Formula; Space group; Functional; Mean atomic volume [Å^3/atom]
MnLiC; No. 57; r²SCAN; 10.7
Mg11Mn7Fe2GaRhTiGe7O40; R3m; r2SCAN+U; 10.6
Bi2IrO7; Cmmm; r2SCAN+rVV10; 14.6
MoMn3N4; No. 217; r²SCAN; 9.5
HfGaN; No. 66; r²SCAN; 14.6
Sn3PtO5; No. 164; r2SCAN+rVV10; 13.9
Zr3Se5; No. 2; r2SCAN+rVV10; 24.1
Ni2CoZrP; No. 64; r2SCAN+rVV10; 12.6
WAg2Ba2Te5; No. 1; r²SCAN; 33.1
MoScAgO5; No. 33; r²SCAN; 16.1
GaZnSe2; No. 31; r2SCAN+rVV10; 23.5
Ga2Mg3O4; No. 164; r²SCAN; 11.2